Simulation summary

Task: estimate the DFT-r2SCAN result for the complex formed by a beryllium atom occupying a gallium lattice site and a silicon atom occupying a gallium lattice site (Be_Ga–Si_Ga) in gallium nitride (charge 0, Cs symmetry, local vibrational mode: the 7th highest of 9, shared by the defect's Si and Be, in a phonon gap).
Answer: fraction of the mode's kinetic energy localized on the defect's Si atom 0.28, fraction of the mode's kinetic energy localized on the defect's Be atom 0.23, modal KE fraction (N neighbour, 1.80 Å from defect Si) 0.08, modal KE fraction (N neighbour, 1.79 Å from defect Si) 0.07, modal KE fraction (N neighbour, 1.78 Å from defect Si) 0.07 and modal KE fraction (N neighbour, 1.76 Å from defect Si) 0.06